| Formula | Symmetry | Case | Method | Remark | Result |
|---|---|---|---|---|---|
| hexagonal Ba$_2$H$_3$NO$_6$ | P$\bar{6}$2m | La$_\text{Ba}$ defect, 1 of 4 replaced | MS2 | - | net spin magnetisation per cell 1 μB; maximum local spin moment 0.267 μB |
| rhombohedral CdPbSeTe | R3m | Al$_\text{Cd}$ defect, x_Al = 25% | DFT-PBE | doubtful: the moment doesn't fit the electron count, so bands are partly filled on this k-mesh | net spin magnetisation per cell 0.514 μB; maximum local spin moment 0.069 μB |
| trigonal HfSSe | P3m1 | Cl$_\text{S}$ defect, 1 of 9 replaced | RPBE | doubtful | net spin magnetisation per cell 0.411 μB; maximum local spin moment 0.053 μB |
| trigonal Ga$_6$P$_5$As | P3m1 | Ge$_\text{P}$ defect (site 5 of 5), x_Ge = 5% | DFT (LDA) | doubtful | net spin magnetisation per cell 0.002 μB; maximum local spin moment 0.000 μB |
| trigonal MoSSe | P$\bar{3}$m1 | Sb$_\text{Mo}$ defect, biaxially strained by -3% in the ordered crystal's own (0001) plane, 1 out of 8 | DFT (LDA) | doubtful | net spin magnetisation per cell 0.248 μB; maximum local spin moment 0.028 μB |
| trigonal AuCu$_2$I$_3$ | P3m1 | neutral V$_\text{Cu}$ defect (site 2 of 4), supercell of 36 atoms | DFT (LDA) | doubtful | net spin magnetisation per cell 0.427 μB; maximum local spin moment 0.046 μB |
| TiO2 | P3121 | F substituting for O, 1 in 18 | DFT-r2SCAN | - | net spin magnetisation per cell 1 μB; maximum local spin moment 0.211 μB |
| tetragonal ZrSi$_5$N$_8$ | I$\bar{4}$ | neutral V$_\text{N}$ defect (next to 2 Si), supercell of 28 atoms | DFT-PBEsol | - | net spin magnetisation per cell 1 μB; maximum local spin moment 0.200 μB |
| trigonal ordered GaSe$_{0.75}$S$_{0.25}$ | P3m1 | As$_\text{S}$ defect, 1 of 4 replaced | DFT (LDA) | doubtful | net spin magnetisation per cell 0.001 μB; maximum local spin moment 0.000 μB |
| GaScAl2O6 | R3 | neutral Al vacancy (site 2 of 2), 40-atom cell | DFT-PBE | - | net spin magnetisation per cell 3.001 μB; maximum local spin moment 0.270 μB |
| hexagonal CaGa$_2$P$_2$ | P6$_3$/mmc | neutral H$_\text{i}$ defect, supercell of 30 atoms | HSE06+D3(BJ) | doubtful | net spin magnetisation per cell 1 μB |
| monoclinic VSn$_4$S$_5$Se$_5$ | Cm | Cl$_\text{S}$ defect (site 5 of 5), x_Cl = 20% | vdW-DF-cx | doubtful: the moment doesn't fit the electron count, so bands are partly filled on this k-mesh | net spin magnetisation per cell 1.888 μB; maximum local spin moment 1.739 μB |
| trigonal InGaAsSb | P3m1 | neutral V$_\text{As}$ defect (next to 1 Ga and 3 In), supercell of 32 atoms | DFT-HSE06 | doubtful | net spin magnetisation per cell 0.000 μB; maximum local spin moment 0.000 μB |
| β-Si3N4 | P63/m | neutral Si vacancy, 42-atom cell | PBE+D3(BJ) | doubtful: the moment doesn't fit the electron count, so bands are partly filled on this k-mesh | net spin magnetisation per cell 3.834 μB; maximum local spin moment 0.669 μB |
| trigonal ordered Cd$_{0.25}$Zn$_{0.75}$S | P3m1 | Sb$_\text{Cd}$ defect, 1 of 4 replaced | WC | doubtful: the moment doesn't fit the electron count, so bands are partly filled on this k-mesh | net spin magnetisation per cell 0.889 μB; maximum local spin moment 0.424 μB |
| trigonal ordered In$_{0.5}$Ga$_{0.5}$Se | P$\bar{3}$m1 | Zn$_\text{Ga}$ defect, doped at 1 in 8, biaxially strained by -1.2% in the (0001) plane | DFT (LDA) | doubtful | net spin magnetisation per cell 0.000 μB; maximum local spin moment 0.000 μB |
| trigonal In$_2$AlN$_3$ | P3m1 | neutral V$_\text{In}$ defect (site 3 of 4), supercell of 36 atoms | r²SCAN+rVV10 | - | net spin magnetisation per cell 3 μB; maximum local spin moment 0.632 μB |
| monoclinic GeSi$_2$N$_4$ | Pm | Al$_\text{Si}$ defect (site 1 of 4), 1 of 12 replaced | PBE+D3(BJ) | doubtful | net spin magnetisation per cell 0.000 μB; maximum local spin moment 0.000 μB |
| CdZnO2 | P3m1 | N substituting for O (next to 3 Cd and 1 Zn), under -2.4% of biaxial strain in the (0001) plane (on the ordered crystal's own axes), 25% N | WC | doubtful: the moment doesn't fit the electron count, so bands are partly filled on this k-mesh | net spin magnetisation per cell 0.802 μB; maximum local spin moment 0.269 μB |
| HfSnS4 | P3m1 | Cl substituting for S (site 2 of 4), 1 in 16 | PBE+D3(BJ) | doubtful | net spin magnetisation per cell 0.234 μB; maximum local spin moment 0.017 μB |
| rhombohedral BiFeO$_3$ | R3c | neutral V$_\text{O}$ defect, supercell of 30 atoms | DFT-PBE | - | net spin magnetisation per cell 0.005 μB; maximum local spin moment 3.705 μB |
| rhombohedral ordered AlP$_{0.5}$As$_{0.5}$ | R3m | neutral V$_\text{Al}$ defect (next to 1 As and 3 P), supercell of 28 atoms | DFT-PBE | doubtful: the moment doesn't fit the electron count, so bands are partly filled on this k-mesh | net spin magnetisation per cell 2.789 μB; maximum local spin moment 0.197 μB |
| FeSi-type CoSi | - | Fe$_\text{Co}$ defect, x_Fe = 25% | DFT-PBEsol | - | net spin magnetisation per cell 0.984 μB; maximum local spin moment 0.425 μB |
| rhombohedral SnSi$_6$C$_7$ | R3m | P$_\text{C}$ defect (site 4 of 7), x_P = 14.3% | DFT-PBEsol | doubtful | net spin magnetisation per cell 0.266 μB; maximum local spin moment 0.019 μB |
| monoclinic KFeSe$_2$ | C2/c | Mg$_\text{Fe}$ defect, 1 of 8 replaced | DFT-PBEsol | - | net spin magnetisation per cell 4.084 μB; maximum local spin moment 2.872 μB |
| rhombohedral Zn$_3$S$_2$Se | R3 | Ga$_\text{Zn}$ defect (site 2 of 4), 1 of 12 replaced | RPBE | doubtful | net spin magnetisation per cell 0.333 μB; maximum local spin moment 0.081 μB |
| ScSbTe3 | - | Pb substituting for Sc in a sheet, 1 in 4 | revTPSS | doubtful | net spin magnetisation per cell 0.333 μB; maximum local spin moment 0.034 μB |
| rhombohedral CdSnF$_6$ | R$\bar{3}$ | In$_\text{Cd}$ defect, 1 of 4 replaced | DFT-PBEsol | doubtful | net spin magnetisation per cell 0.010 μB; maximum local spin moment 0.002 μB |
| rock-salt BaO | - | F$_\text{O}$ defect, 1 of 16 replaced | DFT-PBEsol | doubtful: the moment doesn't fit the electron count, so bands are partly filled on this k-mesh | net spin magnetisation per cell 0.778 μB; maximum local spin moment 0.011 μB |
| hexagonal LiO | P6$_3$/mmc | neutral Li$_\text{i}$ defect, supercell of 32 atoms | DFT-PBE | - | net spin magnetisation per cell 1 μB; maximum local spin moment 0.347 μB |
| MgCdF4 | Cmmm | O substituting for F (4-fold site), under +1.5% of biaxial strain in the (010) plane ({110} on the underlying tetragonal axes), 25% O | PW91 | - | net spin magnetisation per cell 1 μB; maximum local spin moment 0.524 μB |
| monoclinic ordered Ga$_{1.5}$Al$_{0.5}$S$_3$ | Cm | neutral V$_\text{Ga}$ defect (site 3 of 3), supercell of 30 atoms | DFT-r2SCAN | - | net spin magnetisation per cell 1 μB; maximum local spin moment 0.235 μB |